Simulation summary

compound & symmetry & system & theory & result \\
\hline
TlCsP$_2$S$_6$ & Imm2, orthorhombic & (100)-oriented surface, thickness t = 10.6 Å & GGA-PBEsol & avg. NN distance r$_{NN}$ 2.286 angstrom; slab thickness between the outermost nuclei 10.28 angstrom; minimum interatomic distance 1.970 angstrom \\
Cd$_2$LaCa & Fm$\bar{3}$m, cubic & (110)-oriented surface, thickness t = 5.4 Å & GGA-PBEsol & avg. NN distance r$_{NN}$ 3.184 angstrom; slab thickness between the outermost nuclei 3.378 angstrom; minimum interatomic distance 3.109 angstrom \\
AlGaP$_2$ & P3m1, trigonal & (11$\bar{2}$0)-oriented surface, thickness t = 11.5 Å & GGA-PBEsol & avg. NN distance r$_{NN}$ 2.332 angstrom; slab thickness between the outermost nuclei 10.01 angstrom; minimum interatomic distance 2.292 angstrom \\
In$_2$TeSe & Cm, monoclinic & isolated sheet, 2L & r²SCAN+D3(BJ) & avg. NN distance r$_{NN}$ 2.710 angstrom; geometric thickness (center to center of the outermost atoms) 14.49 angstrom; mean spacing of neighbouring layers 8.783 angstrom \\
VKSe$_2$ & C2/c, monoclinic & (001)-oriented surface, thickness t = 10.4 Å & GGA-PBEsol & avg. NN distance r$_{NN}$ 2.543 angstrom; slab thickness between the outermost nuclei 8.724 angstrom; minimum interatomic distance 2.244 angstrom \\
ZnCdPF & P$\bar{6}$m2, hexagonal & (11$\bar{2}$0)-oriented surface, thickness t = 4.0 Å & DFT-LDA & avg. NN distance r$_{NN}$ 2.241 angstrom; slab thickness between the outermost nuclei 2.830 angstrom; minimum interatomic distance 2.239 angstrom \\
BaCuCoAs2 & I-4m2 & (100) surface, 8.3 Å film & GGA-PBE & avg. NN distance r$_{NN}$ 2.529 angstrom; slab thickness between the outermost nuclei 6.766 angstrom; minimum interatomic distance 2.266 angstrom \\
IrNiSi2 & - & (010) film, about 12 Å thick (on the ordered crystal's own axes), with Co for the outermost Ir & GGA-PBE & avg. NN distance r$_{NN}$ 2.299 angstrom; geometric thickness (center to center of the outermost atoms) 10.38 angstrom; first-neighbor distance from a substitutional site to the film's host atoms 2.237 angstrom \\
V$_2$Nb$_2$CN$_3$ & Cm, monoclinic & (010)-oriented surface, thickness t = 6.1 Å & GGA-PBE & avg. NN distance r$_{NN}$ 1.973 angstrom; slab thickness between the outermost nuclei 4.763 angstrom; minimum interatomic distance 1.895 angstrom \\
BP & P6$_3$/mmc, hexagonal & isolated sheet, 2L & rev-vdW-DF2 & avg. NN distance r$_{NN}$ 1.853 angstrom; geometric thickness (center to center of the outermost atoms) 3.582 angstrom; mean spacing of neighbouring layers 3.580 angstrom \\
MoTi & Cmmm, orthorhombic & (010)-oriented surface, thickness t = 9.2 Å & DFT-LDA & avg. NN distance r$_{NN}$ 2.614 angstrom; slab thickness between the outermost nuclei 6.866 angstrom; minimum interatomic distance 2.613 angstrom \\
stishovite (SiO$_2$) & P4$_2$/mnm, tetragonal & (110)-oriented surface, thickness t = 12.0 Å & GGA-PBE & avg. NN distance r$_{NN}$ 1.747 angstrom; slab thickness between the outermost nuclei 11.48 angstrom; minimum interatomic distance 1.688 angstrom \\